Computed values

* IrO2 in P42/mnm, Rh substituting for Ir, 1 in 8: PET-OMat-S (machine-learned potential) substitutional energy -0.33 eV
* trigonal Al$_{2}$CS in P3m1, #156, Si on the Al site (Si$_\text{Al}$) (4-fold site), sublattice concentration 1/18: SCAN (remark: doubtful: it includes the strain energy of another functional's geometry) substitutional energy 2.87 eV
* 4H-germanium, Sb at a substitutional site (Sb$_\text{Ge}$) (site 1 of 2), sublattice concentration 1/32: SevenNet-0 (machine-learned potential) substitutional energy 0.29 eV
* tetragonal WMoO$_{6}$ in P4mm, #99, Ta on the W site (Ta$_\text{W}$), sublattice concentration 1/4: PET-OMAD-S (machine-learned potential) substitutional energy -0.85 eV
* WRuSi in P31m, Ge substituting for Si (3-fold site), 1 in 9: r²SCAN+SOC (remark: doubtful: it includes the strain energy of another functional's geometry) substitutional energy 1.17 eV
* tetragonal Pb$_{2}$AlTaO$_{6}$ in P4/mmm, #123, N on the O site (N$_\text{O}$) (next to 1 Al and 1 Ta), sublattice concentration 1/18: PBEsol (remark: doubtful: it includes the strain energy of another functional's geometry) substitutional energy 4.66 eV
* tetragonal Si$_{3}$C$_{2}$Ge in I$\bar{4}$m2, #119, N on the C site (N$_\text{C}$), sublattice concentration 1/10: MACE-MPA-0 (machine-learned potential) substitutional energy -0.51 eV
* tetragonal PtCuAl$_{4}$ in I422, #97, Si on the Al site (Si$_\text{Al}$), sublattice concentration 1/16: PBE (remark: doubtful: it includes the strain energy of another functional's geometry) substitutional energy 0.43 eV
* tetragonal TaNbN in P4/nmm, #129, O on the N site (O$_\text{N}$), sublattice concentration 1/8: PBEsol substitutional energy -1.12 eV
* HfTa2C3 in C2/m, P substituting for C (site 1 of 2), 1 in 15: r2SCAN substitutional energy 1.87 eV
* zinc-blende cadmium(II) telluride, Sb on the Te site (Sb$_\text{Te}$), sublattice concentration 1/16: PBE+D3 substitutional energy 1.68 eV
* monoclinic Al$_{2}$AsSb in P2, #3, Ga on the Al site (Ga$_\text{Al}$) (site 2 of 2), sublattice concentration 1/12: LDA substitutional energy 0.24 eV
* tetragonal Cd$_{2}$SSe in P4/mmm, #123, Cl on the S site (Cl$_\text{S}$), sublattice concentration 1/8: LDA (remark: doubtful: it includes the strain energy of another functional's geometry) substitutional energy -0.89 eV
* HfZr2S5Se in P3m1, As substituting for Se, 1 in 4: MACE-MPA-0+D3(BJ) (machine-learned potential) substitutional energy 1.93 eV
* La3CuGeSe7 in P63, As substituting for Se (site 1 of 3), 1 in 14: PET-OMat-S (machine-learned potential) substitutional energy 1.88 eV
* monoclinic MoSSe in Cm, #8, I on the S site (I$_\text{S}$) (site 4 of 4), sublattice concentration 1/8: MACE-MPA-0+D3(BJ) (machine-learned potential) substitutional energy 1.21 eV